Computed values

orthorhombic Li2Ti3Pd2AuTlAl2 (Imm2, #44) was studied in B3LYP, where its calculated bandgap energy equals 1.33 eV.